| compound | space group | functional | result |
|---|---|---|---|
| rhombohedral C1 Ge6 Si6 Zr1 | No. 160 | r²SCAN | density 4.157 g/cm³; mean distance to the nearest neighbour 2.301 Å; lattice constant a 3.813 Å; lattice constant c 67.35 Å; mean distance from the Zr site to its first shell of neighbours 2.059 Å |
| monoclinic Ga6 In1 N4 Sb3 | No. 8 | r²SCAN | density 6.187 g/cm³; mean distance to the nearest neighbour 2.131 Å; lattice constant a 13.97 Å; lattice constant b 3.262 Å; lattice constant c 11.25 Å; β of the conventional cell 92.33 ° |